Simulation summary

CuAu-ordered GaAlN₂, temperature: 300 / DFT-r2SCAN / c-axis phonon thermal conductivity κph at T = 300 K (Boltzmann transport equation, r²SCAN meta-GGA) 118.51 W/mK
MgGe(BO3)2 (R-3), temperature: 300 / DFT-r2SCAN / c-axis phonon thermal conductivity κph at T = 300 K (Boltzmann transport equation, r²SCAN meta-GGA) 12.84 W/mK
GeSiO₄ (Cmmm, orthorhombic), temperature: 300 / DFT-r2SCAN / c-axis phonon thermal conductivity κph at T = 300 K (Boltzmann transport equation, r²SCAN meta-GGA) 67.59 W/mK / relative increase in r²SCAN κ_lat at T = 300 K on removing phonon-isotope scattering 4.7 %
ZnAl₂GeAs₄ (I4̄2m, tetragonal), temperature: 300 / DFT-r2SCAN / c-axis phonon thermal conductivity κph at T = 300 K (Boltzmann transport equation, r²SCAN meta-GGA) 28.85 W/mK
MgZn₂O₃ (P6₃mc, hexagonal), temperature: 300 / DFT-r2SCAN / c-axis phonon thermal conductivity κph at T = 300 K (Boltzmann transport equation, r²SCAN meta-GGA) 25.75 W/mK
Ba₁₁Cd₆Sb₁₂ (C2/m, monoclinic), temperature: 300 / r2SCAN+rVV10 / c-axis phonon thermal conductivity κph at T = 300 K (Boltzmann transport equation, r²SCAN meta-GGA) 0.44 W/mK
Mg7Ge2Bi2 (P-4m2), temperature: 300 / DFT-r2SCAN / c-axis phonon thermal conductivity κph at T = 300 K (Boltzmann transport equation, r²SCAN meta-GGA) 0.96 W/mK
BaCeAs₂ (Fd3̄m, cubic), temperature: 300 / r2SCAN+rVV10 / c-axis phonon thermal conductivity κph at T = 300 K (Boltzmann transport equation, r²SCAN meta-GGA) 6.91 W/mK